Simulation summary

Task: estimate the r2SCAN result for Mn4Al13Si4 (F-43m).
Answer: vibrational contribution to the free energy at 50 K 48 meV atom⁻¹, vibrational contribution to the free energy at 100 K 47 meV atom⁻¹, vibrational contribution to the free energy at 200 K 36 meV atom⁻¹, vibrational contribution to the free energy at 298 K 17 meV atom⁻¹, vibrational contribution to the free energy at 600 K -83 meV atom⁻¹ and vibrational contribution to the free energy at 1000 K -273 meV atom⁻¹

Q: What does r2SCAN give for Sr2BiInO6 (P21/c) (at 300 K)?
A: The upper cut-off frequency enclosing 50% of the integrated spectral thermal conductivity κ(ω) for 100 nm grains is 64 cm^-1 and the upper cut-off frequency enclosing 90% of the integrated spectral thermal conductivity κ(ω) for 100 nm grains is 265 cm^-1.

Task: estimate the r2SCAN+rVV10 result for ZnInGaSe4 (I-4).
Answer: distance between the nearest gallium and selenium atoms 2.42 Å, distance between the nearest zinc and selenium atoms 2.47 Å and distance between the nearest indium and selenium atoms 2.59 Å

Task: estimate the r2SCAN+rVV10 result for InAl2As3 (Cc) (at a temperature of 600 K).
Answer: upper cut-off frequency enclosing 50% of the integrated spectral thermal conductivity κ(ω) for 100 nm grains 58 cm^-1 and upper cut-off frequency enclosing 90% of the integrated spectral thermal conductivity κ(ω) for 100 nm grains 153 cm^-1